hydrogen interstitial (H_i) in a-In-Ga-Zn-O with In:Ga:Zn = 10:1:1, 177-atom model no. 7; HISS + transition-state theory with r²SCAN prefactors (remark: a learned potential made the glass; the activation energy is too high, to judge by measurements); activation energy of the defect's diffusivity at charge +1, 100 to 400 °C 1.51 eV; log10 of the diffusion prefactor in cm²/s (charge +1, 100 to 400 °C) -0.9
tin-alloyed rutile TiO2 containing 2 Sn in place of Ti per 8 formula units, stress-free P1 structure, single quasirandom configuration, undistorted rutile axes chosen so that a ≤ b; DFT-LDA (remark: the same calculation in r2SCAN+rVV10 missed its lab check; functionals disagree on how polar it is; the cell is polar, so this may be a frozen ferroelectric's response; undoped rutile TiO2 comes out much too soft); a-axis soft-mode frequency 51 1/cm; soft-mode frequency (E ∥ b) 47 1/cm; frequency of the soft mode polarized along c 252 1/cm; Δε_soft/ε_ion along a 0.19; soft-mode share of the b-axis lattice permittivity 0.27; soft-mode fraction of the ionic dielectric tensor component ε_ion,cc 0.37
hydroxylated m-ZrO2(-111) with 4.5 bridging OH/nm², reaction [C5H7O2]* + Ru(tmm)(CO)3 → [C5H7O2]Ru(tmm)(CO)2* + CO (Ru(tmm)(CO)3 = tricarbonyl(trimethylenemethane)ruthenium) at a full inhibitor layer of acetylacetone (enol) (bound by Hacac + OH* → C5H7O2* + H2O; 3.0 per nm²), less one molecule per cell,, slab cell with a surface area of 1.33 nm²; optB88-vdW//r²SCAN+rVV10 (remark: not checked against measurements; the reference layer relaxed to a lower form); ΔE_rxn (separated reactants → adsorbed products) 1.02 eV; reaction energy from the separated reactants to the separated products 0.94 eV
cobalt monosilicide (CoSi) (P213), tungsten replacing silicon; r2SCAN meta-GGA; relaxation volume V_rel calculated with a supercell of 216 lattice sites 6.8 Å³; shortest defect–Co distance 2.40 Å; displacement of the W defect atom from its site center 0.07 Å; Bader charge on the W point-defect atom 0.82 e
gas-phase dissociation AlMe2(NMe3) → AlMe(NMe3) + CH3; PBE0-D3(BJ)//ωB97X-D3(BJ) (remark: not checked against measurements); BDE at 0 K 2.39 eV
dissociative attachment process e + SnFBr → F⁻ + SnBr in the gas phase; B2GP-PLYP-D3(BJ)//ωB97X-D3(BJ) (remark: not checked against measurements); thermodynamic threshold energy at 0 K 1.66 eV
an O vacancy with 2 N in place of 2 O beside it near the interface of amorphous Al2O3 on amorphous InGaZnO4, 0.2 Å into the amorphous InGaZnO4 from interface 1; HSE06 hybrid DFT (remark: one site in one model; one charge is only metastable; the defect moves or rebonds away from this site; includes a wider rearrangement of the stack; this method missed its lab check); E_t − E_v (+2/+1), a-InGaZnO4 2.78 eV
polar orthorhombic (Pca21) ZrO2 with Ce on 6.25% of the cation sites, uniform switching with polar-spacer interchange, (111) film, ε_biax = 0%, one quasirandom Zr30Ce2O64 cell; DFT-LDA (remark: the same calculation in r2SCAN+rVV10 missed its lab check; real films switch at far lower fields); intrinsic coercive field from the maximum slope of the switching path, forward 8.3 MV/cm; intrinsic coercive field from the maximum slope of the switching path, backward 8.3 MV/cm
a-In–Ga–Zn–O with cation ratio In:Ga:Zn = 2:1:2, Zn atom (bonded to 4 O; 2.86 Å from the defect) at interstitial H (charge -1; as a hydroxyl; nearest metals Zn at 2.6 Å, In at 2.7 Å, In at 2.7 Å, Zn at 2.9 Å and In at 2.9 Å); r2SCAN meta-GGA (remark: such values missed their lab check; a learned potential made the glass; it may ionize in a larger cell; metals trap two of the electrons, and in HSE06 such forms are almost never as stable as charge +1); ⁶⁷Zn C_Q -22.7 MHz; η_Q 0.29
hydroxylated (0001) surface of α-Al2O3 with a bridging OH density of 15.3 nm⁻², reaction O-H* + ZrCp(NMe2)3 → O-Zr(C5H5)(NMe2)2* + HNMe2 (first ligand exchange), lateral cell area of 1.37 nm²; ωB97M-V//r²SCAN+rVV10 (remark: r2SCAN+rVV10 missed its lab check on barriers; includes a rearrangement after desorption); overall activation energy, largest rise from any state to a later one, with desorption included 1.20 eV
SiHCl3 adsorbed on bare Co(0001), coverage 1.19 per nm², reacted: split into SiCl2 (on Co), H (on Co) and Cl (on Co), 1 Si-H and 1 Si-Cl bonds opened; r²SCAN+rVV10 (remark: this method missed its lab check; other products may be lower); reactive adsorption energy relative to the gas-phase molecule (negative = exothermic) -2.53 eV
TiO2 (rutile), (001) epilayer with -0.5% strain along both in-plane directions, space group P42/mnm, axes as in undistorted rutile, ordered a ≤ b; PBEsol on r²SCAN+rVV10 geometries (remark: this method missed its lab check); clamped-ion permittivity ε_∞,a 7.46; clamped-ion permittivity along the b axis 7.46; optical dielectric constant along the c axis 8.82
Si dangling bond (backed by two Si and one O) near the interface of SiO2 on Si(001) under 1.5% biaxial tension, 0.7 Å into the Si from interface 2, total charge 0, reaction: Si• + H2 → Si-H + H; LC-ωPBE (remark: one path at one site in one model; the released atom ends up bonded, not free; the same calculation in HSE06 missed its lab check); ΔE_IS vs. DB⁰ + H2(g) 0.55 eV; transition-state energy, E_TS, with the bare neutral dangling bond and H2 in the gas phase as the energy zero 1.35 eV; asymptotic reaction energy (separated reactants to separated products) 1.06 eV
gaseous RuBr3, name: ruthenium tribromide; ωB97M-V//ωB97X-D3(BJ); energy of the relaxed anion relative to the anion at the neutral geometry -0.69 eV
reaction Ru(PhEt)(chd)(g) + 2 H2(g) → Ru(s) + C6H6(g) + 4 C2H4(g), PhEt: ethylbenzene, chd: 1,3-cyclohexadiene; ωB97M-V with measured sublimation enthalpies (remark: this method missed its lab check); ΔH(298 K) of reaction 0.50 eV
amorphous ternary oxide containing gallium and zinc in a mole ratio of 5 to 1, Ga atom (bonded to 4 O at 1.81 to 1.89 Å), defect-free, melt-quenched sample 1; r2SCAN meta-GGA (remark: such values missed their lab check; a learned potential made the glass); nuclear quadrupole coupling constant C_Q of ⁷¹Ga 22.8 MHz; η_Q 0.65
CHNH* → CNH* + H* step on the Si-terminated IrSi(011) slab (axes b < a < c); rev-vdW-DF2 (remark: this method missed its lab check); activation energy from the adsorbed reactant 1.17 eV
Mg-doped polar orthorhombic Hf0.5Zr0.5O2 (Pca2₁) with Mg on 6.25% of cation sites and charge-compensating vacancies on 3.12% of O sites, (001) film, +2% biaxial strain, Hf15Zr15Mg2O62 SQS cell, single domain, axis 1 = long axis, axis 3 ∥ P (fluorite reference); DFT-LDA (remark: not checked against measurements); second-order elastic constant C11 304 GPa; second-order elastic constant C22 360 GPa; second-order elastic constant C33 358 GPa; second-order elastic constant C23 119 GPa; second-order elastic constant C13 100 GPa; second-order elastic constant C12 104 GPa
gaseous TiH; PBE0-D3(BJ); μ 2.65 D; highest occupied molecular orbital (HOMO) energy -4.71 eV; calculated ε_LUMO − ε_HOMO 3.15 eV; zero-point correction 9.4 kJ/mol; standard molar entropy at 298 K 212 J/(mol K); harmonic wavenumber of the most intense infrared absorption 1566 1/cm
intermetallic NbRh (P2/m); HSE06 hybrid DFT (remark: not checked against measurements; the lattice has imaginary phonons at 295 K in one or more functionals; this method has a lower state, which isn't used); G/A (ballistic) across (001) 0.726 ×10¹⁵ S/m²; G/A (ballistic) across (100) 0.969 ×10¹⁵ S/m²; G/A (ballistic) across (010) 1.00 ×10¹⁵ S/m²; G/A (ballistic) across (110) 1.05 ×10¹⁵ S/m²; G/A (ballistic) across (101) 0.860 ×10¹⁵ S/m²; G/A (ballistic) across (011) 0.986 ×10¹⁵ S/m²
reactant complex (RC) of the silylation MoCl4(g) + SiHCl3(g) → Mo(SiCl3)Cl3(g) + HCl(g), on the triplet surface; r²SCAN-D4//ωB97X-D3(BJ) (remark: not checked against measurements); ΔH(298 K) relative to separated reactants -7.2 kJ/mol
trisilylamine adsorbed on 4H-SiC(0001), with one OH on each top Si atom, molecular adsorbate, areal density 1.02 nm⁻²; HSE06-D3//r²SCAN+rVV10 (remark: not checked against measurements; an idealized termination); adsorption energy, defined as E(adsorbate/surface) − E(surface) − E(free adsorbate) -0.57 eV
α-cristobalite SiO2(101) surface with a single-silanol density of 4.9 nm⁻², reaction O-Hf(OMe)3* + H2S → O-Hf(OMe)2(SH)* + MeOH (co-reactant's ligand exchange; following O-H* + Hf(OMe)4 → O-Hf(OMe)3* + MeOH; the grafted Hf is bonded to one O and one OH of the surface), lateral cell area of 1.63 nm²; rev-vdW-DF2//r²SCAN+rVV10 (remark: not checked against measurements); reactant adsorption energy (negative if bound) -0.39 eV; reaction energy from separated reactants to separated products 0.31 eV; energy of the adsorbed products relative to the separated reactants, before desorption -0.48 eV; E_des (product) 0.79 eV
diamond cubic silicon (Fd-3m), complex of substitutional nitrogen and substitutional germanium, charge 0, spin 1/2, about C3v symmetry, nucleus: Si with 4 Si at 2.35 to 2.36 Å, 7.6 Å from the atom with the most spin, mean of 3 alike; DD-PBE0 on HSE06 geometries (remark: sensitive to the k-mesh); ∫(ρ↑ − ρ↓) dV over the atom's Voronoi cell 0.008 electrons